amorphous SiO2 with 4.1 F per nm², etch step (*O)2SiF2 + HF(g) + H2O(g) → (*O)SiF3 + *OH + H2O(g) (HF breaking the Si-O back bond, with H2O as the proton's relay; once the site has reacted with 1 HF), at the Si that starts bonded to F at 1.56, F at 1.57, O at 1.60 and O at 1.60 Å, whose 1.60 Å bond breaks, 1.45 nm² cell by r2SCAN+rVV10 (remark: one patch of a glass that a learned potential made; one site of one small amorphous model; the surface is metastable, as it has a lower form) → zero-point correction to the co-adsorption energy of both molecules before reaction 0.18 eV, zero-point correction to the reaction energy (from the separated reactants to the separated products) 0.10 eV